| Crystal | Symmetry | System | Theory | Remark | Result |
|---|---|---|---|---|---|
| pyrite-type PtSb2 | Pa-3 | -2.25% biaxial strain in the (001) plane, other dimensions held | r²SCAN | - | mean distance to the nearest neighbour 2.649 Å; shortest distance from Sb to its first shell of neighbours 2.649 Å; longest distance from Sb to its first shell of neighbours 2.772 Å |
| monoclinic MgZn5S4Te2 | Cm, monoclinic | using the CdZn5S4Te2 cell parameters | r²SCAN | - | mean distance to the nearest neighbour 2.416 Å; mean distance from the Mg site to its 4 nearest neighbours 2.481 Å |
| tetragonal HfRhPdZn | I-4m2, tetragonal | using the HfRhNiZn cell parameters | r²SCAN | - | mean distance to the nearest neighbour 2.678 Å; mean distance from the Pd site to its 12 nearest neighbours 2.744 Å |
| trigonal CaInCrF6 | P312, trigonal | using the CaInVF6 cell parameters | GGA-PBEsol | - | mean distance to the nearest neighbour 2.049 Å; mean distance from the Cr site to its 6 nearest neighbours 1.919 Å |
| trigonal TiZn2 | P-3m1, trigonal | using the ScZn2 cell parameters | r²SCAN | - | mean distance to the nearest neighbour 2.767 Å; mean distance from the Ti site to its 14 nearest neighbours 2.979 Å |
| rhombohedral In7P6Sb | R3m, rhombohedral | +1.5% shear, axes [1-100] and [11-20] | r²SCAN | - | mean distance to the nearest neighbour 2.572 Å; shortest distance from P to its first shell of neighbours 2.541 Å; longest distance from P to its first shell of neighbours 2.587 Å |
| orthorhombic Zn2TiO4 | Imma, orthorhombic | using the Zn2HfO4 cell parameters | r²SCAN | - | mean distance to the nearest neighbour 2.017 Å; mean distance from the Ti site to its 6 nearest neighbours 2.019 Å |
| ZrIrZnIn | F-43m | +2% uniaxial strain along [110], other dimensions held | r²SCAN | - | mean distance to the nearest neighbour 2.817 Å; shortest distance from In to its first shell of neighbours 2.816 Å; longest distance from In to its first shell of neighbours 2.870 Å |
| tetragonal InCuAsO4 | I-4, tetragonal | using the AgCuAsO4 cell parameters | r²SCAN | - | mean distance to the nearest neighbour 1.833 Å; mean distance from the In site to its 4 nearest neighbours 2.265 Å |
| Al7P2As5 | R3m | on the lattice of Ga7P2As5 | r²SCAN | - | mean distance to the nearest neighbour 2.413 Å; mean distance from the Al site to its 4 nearest neighbours 2.427 Å |
| B2 CoHf | - | - | r²SCAN | not the ground state; doubtful | mean distance to the nearest neighbour 2.746 Å |
| BeZn3S4 | R3m | +2.4% uniaxial strain along [1-100], other dimensions held | r²SCAN | - | mean distance to the nearest neighbour 2.257 Å; shortest distance from Zn to its first shell of neighbours 2.321 Å; longest distance from Zn to its first shell of neighbours 2.340 Å |